DFT results

Y2Zr2S7 [Fd-3m] was studied in PBEsol (remark: doubtful), where its hole effective mass (harmonic mean over directions) equals 0.263 m_0.

Within HSE06, Al7P2As4Sb [R3m] (at 4 GPa) is found to have a calculated smallest direct gap of 1.597 eV.

Sc4AsTeSeS [Imma] (Imma order with 100% unlike pairs) was studied in MACE-MPA-0 (machine-learned potential), where its GH equals 50.44 GPa, its Young's modulus (Voigt–Reuss–Hill average) equals 124.1 GPa, its highest Γ-point phonon frequency of the simulation cell equals 319.9 1/cm, its relative energy E_rel (reference: P2/m ordering) equals 4.781 meV/atom, its Hill-averaged Poisson ratio equals 0.230 and its vL (polycrystal) equals 5.418 km/s.

Mn3NbFe2 [P4/mmm] was studied in LDA (remark: doubtful: it relaxed to a cell whose proportions differ from the given one's by over 8%), where its magnetization M equals 1.04 Bohr magnetons per atom.

InAl3As2Sb2 [P3m1] was studied in PBEsol, where its atomic volume equals 27.2 Å^3/atom.

Within SevenNet-l3i5 (machine-learned potential), Na2TlSbO4 [I-42m] (remark: without LO-TO splitting) is found to have a highest-frequency Γ mode without LO–TO splitting of 682 1/cm.

Within PBEsol, PuRuB4 [Cmmm] (remark: not the ground state) is found to have a maximum first-shell bond length around boron of 1.859 Å.

Fe2Pt6CuAg [Cm] was studied in PET-OMat-S (machine-learned potential), where its GH equals 58.37 GPa, its Young's modulus (Voigt–Reuss–Hill average) equals 158.2 GPa, its Hill-averaged Poisson ratio equals 0.355, its vL (polycrystal) equals 4.007 km/s, its speed of sound (shear waves, polycrystal) equals 1.897 km/s and its Debye characteristic temperature from elastic data equals 258.4 K.

Within HISS, Y2Mn3RuSi4 [P-4m2] is found to have a magnetization M of 1.18 Bohr magnetons per atom.

Within PBEsol, SmSnO [P4/nmm] (on the lattice of LuSnO) is found to have a magnetization M of 1.72 Bohr magnetons per atom.

Within EAM (force field), Cu4Al [P213] (+1% biaxial strain in the (110) plane) is found to have an elastic strain energy of 0.671 meV/atom and a ⟨σ∥⟩ (tension positive) of 0.810 GPa.

Within r2SCAN, Ba2CuInO3S [P4/nmm] (+1.5% shear strain between [110] and [001]) (remark: doubtful: the cells may differ in a second way, such as a distortion that only some of them made, so their differences needn't come from the stated change) is found to have an elastic strain energy of 0.520 meV/atom.

Within PBEsol, Nb4RuCo4Ni [P4/mmm] (remark: doubtful) is found to have a formation energy from the elements of -0.07 eV per atom.

Pb3Mg3SSe5 [P3m1] was studied in r2SCAN, where its conduction-band effective mass equals 0.39 m_0.

CdZn4Se5 [I-4m2] was studied in PET-MAD-S 1.6 (machine-learned potential), where its formation energy from the elements equals -0.84 eV per atom.

Within AK13, InZnI3 [C2/m] is found to have a strong-absorption onset (α = 10 μm⁻¹) of 4.054 eV, a 589 nm reflectivity of 13.52 %, an index of refraction at 589 nm of 2.163, an extinction coefficient at 589 nm of 0.000, an index of refraction at 193 nm of 1.211 and an extinction coefficient at 193 nm of 1.361.